DFT results

PET-OMat-S (machine-learned potential) run on Ge1 Ni3 Ru1 Si1 (Pm) finished: transverse acoustic velocity vT in polycrystalline form = 2.548 km s⁻¹, Debye temperature derived from elastic moduli = 371.5 K
DFT-r2SCAN run on Co1 Cu3 Ni1 (Cm) finished: transverse acoustic velocity vT in polycrystalline form = 2.596 km s⁻¹, Debye temperature derived from elastic moduli = 387.6 K
PET-OMat-S (machine-learned potential) run on ordered AgAl0.5Ga0.5Te2 (Pc) finished: transverse acoustic velocity vT in polycrystalline form = 1.562 km s⁻¹, Debye temperature derived from elastic moduli = 164.6 K
PET-OMat-S (machine-learned potential) run on ordered Zr0.25Ti0.75CoGe (Pm) finished: transverse acoustic velocity vT in polycrystalline form = 3.175 km s⁻¹, Debye temperature derived from elastic moduli = 434.1 K
MACE-MPA-0 (machine-learned potential) run on ordered Mg0.25Zn0.5Hg0.25Se0.25Te0.75 (Pm) finished: transverse acoustic velocity vT in polycrystalline form = 1.750 km s⁻¹, Debye temperature derived from elastic moduli = 185.8 K
SevenNet-l3i5 (machine-learned potential) run on Fe10GaSn5 (Immm) (remark: doubtful: it relaxed to a cell whose proportions differ from the given one's by over 8%) finished: transverse acoustic velocity vT in polycrystalline form = 1.897 km s⁻¹, Debye temperature derived from elastic moduli = 260.6 K
SevenNet-0 (machine-learned potential) run on Al3 Co1 Hf1 Ni2 Zr2 (Amm2) (remark: doubtful: it relaxed to a cell whose proportions differ from the given one's by over 8%) finished: transverse acoustic velocity vT in polycrystalline form = 1.410 km s⁻¹, Debye temperature derived from elastic moduli = 190.2 K
PET-OMat-S (machine-learned potential) run on Ag1 Co2 Nb1 Ni2 (Imm2) finished: transverse acoustic velocity vT in polycrystalline form = 3.007 km s⁻¹, Debye temperature derived from elastic moduli = 427.4 K
PET-OMat-S (machine-learned potential) run on ordered Ti2HfIr2CoAl1.5Ga0.5 (Fmm2) (remark: doubtful: it relaxed to a cell whose proportions differ from the given one's by over 8%) finished: transverse acoustic velocity vT in polycrystalline form = 2.149 km s⁻¹, Debye temperature derived from elastic moduli = 290.9 K
DFT-r2SCAN run on Au4 Li2 Pd1 (Immm) finished: transverse acoustic velocity vT in polycrystalline form = 1.530 km s⁻¹, Debye temperature derived from elastic moduli = 203.9 K
SevenNet-l3i5 (machine-learned potential) run on Sr2Mn4Si3Ge (Amm2) (remark: doubtful: it relaxed to a cell whose proportions differ from the given one's by over 8%) finished: transverse acoustic velocity vT in polycrystalline form = 2.931 km s⁻¹, Debye temperature derived from elastic moduli = 366.4 K
MACE-MPA-0 (machine-learned potential) run on N4 Si2 Sn1 (P2_1/m) finished: transverse acoustic velocity vT in polycrystalline form = 3.747 km s⁻¹, Debye temperature derived from elastic moduli = 538.1 K
DFT-r2SCAN run on Cl6 K1 Rb1 Zr1 (I-4) finished: transverse acoustic velocity vT in polycrystalline form = 1.357 km s⁻¹, Debye temperature derived from elastic moduli = 146.9 K
PET-OMat-S (machine-learned potential) run on Co10 Cr1 Ti1 (P1) finished: transverse acoustic velocity vT in polycrystalline form = 3.041 km s⁻¹, Debye temperature derived from elastic moduli = 452.8 K
DFT-r2SCAN run on C1 Ge3 Si4 (Cm) finished: transverse acoustic velocity vT in polycrystalline form = 4.255 km s⁻¹, Debye temperature derived from elastic moduli = 532.0 K
DFT-PBEsol run on CrCo5Ga4 (P4/mmm) finished: transverse acoustic velocity vT in polycrystalline form = 2.971 km s⁻¹, Debye temperature derived from elastic moduli = 440.4 K
PET-OMat-S (machine-learned potential) run on RuRhCoNi2 (Cm) finished: transverse acoustic velocity vT in polycrystalline form = 3.145 km s⁻¹, Debye temperature derived from elastic moduli = 454.7 K
DFT-PBEsol run on S3 Sc5 Se1 Si1 (Cm) finished: transverse acoustic velocity vT in polycrystalline form = 3.894 km s⁻¹, Debye temperature derived from elastic moduli = 489.7 K
EAM (force field) run on Ag1 Cu4 Ni1 Pt2 (Pmm2) finished: transverse acoustic velocity vT in polycrystalline form = 1.738 km s⁻¹, Debye temperature derived from elastic moduli = 250.1 K
PET-OMAD-S (machine-learned potential) run on AgNbSeS2 (Cmc21) finished: transverse acoustic velocity vT in polycrystalline form = 2.232 km s⁻¹, Debye temperature derived from elastic moduli = 282.3 K
MACE-MPA-0 (machine-learned potential) run on Co2 Ni3 Pd3 (P2/m) finished: transverse acoustic velocity vT in polycrystalline form = 2.817 km s⁻¹, Debye temperature derived from elastic moduli = 401.2 K
SevenNet-0 (machine-learned potential) run on Co5 Fe1 Ti7 (Cm) finished: transverse acoustic velocity vT in polycrystalline form = 1.968 km s⁻¹, Debye temperature derived from elastic moduli = 279.4 K
DFT-r2SCAN run on NbPtAg3Pd (Pm) finished: transverse acoustic velocity vT in polycrystalline form = 1.803 km s⁻¹, Debye temperature derived from elastic moduli = 238.2 K
PET-OMAD-S+D3(BJ) (machine-learned potential) run on Zn5In2Te6Se2 (Cm) finished: transverse acoustic velocity vT in polycrystalline form = 1.852 km s⁻¹, Debye temperature derived from elastic moduli = 204.0 K
DFT-r2SCAN run on As2 Co3 P1 Sc6 (C2) finished: transverse acoustic velocity vT in polycrystalline form = 3.430 km s⁻¹, Debye temperature derived from elastic moduli = 441.9 K
PET-OMat-S (machine-learned potential) run on In2 S3 Se1 Zn1 (Cm) finished: transverse acoustic velocity vT in polycrystalline form = 2.157 km s⁻¹, Debye temperature derived from elastic moduli = 242.5 K
PET-MAD-S 1.6 (machine-learned potential) run on Ag7 Au1 La2 Li6 (Pm) finished: transverse acoustic velocity vT in polycrystalline form = 1.491 km s⁻¹, Debye temperature derived from elastic moduli = 186.3 K
PET-OMat-S (machine-learned potential) run on Fe4TeSe3S4 (Cm) finished: transverse acoustic velocity vT in polycrystalline form = 3.735 km s⁻¹, Debye temperature derived from elastic moduli = 489.4 K
PET-OMat-S (machine-learned potential) run on Ag1 Ga3 La2 Pd2 Pt2 (I2_12_12_1) finished: transverse acoustic velocity vT in polycrystalline form = 1.329 km s⁻¹, Debye temperature derived from elastic moduli = 164.8 K
PET-OMat-S (machine-learned potential) run on Ag1 Al1 Cd1 Hg1 S4 (Ama2) finished: transverse acoustic velocity vT in polycrystalline form = 1.721 km s⁻¹, Debye temperature derived from elastic moduli = 199.3 K
DFT-PBEsol run on Cs2GeBr4ClI (I4mm) finished: transverse acoustic velocity vT in polycrystalline form = 1.178 km s⁻¹, Debye temperature derived from elastic moduli = 119.8 K
MACE-MPA-0 (machine-learned potential) run on Ba4 O1 S3 (P-43m) finished: transverse acoustic velocity vT in polycrystalline form = 1.546 km s⁻¹, Debye temperature derived from elastic moduli = 153.5 K